Simulation summary

Crystal  Space group  Method  Result
Sr<sub>4</sub>LaBiTe<sub>4</sub>(100) slab  I4/m, tetragonal  r2SCAN+rVV10  E<sub>surf</sub> 0.58 J/m²
Hf<sub>3</sub>In<sub>2</sub>C<sub>2</sub>  P-3m1, trigonal  r2SCAN  modulus of rigidity (G) 69.6 GPa; modulus of elasticity in tension 178 GPa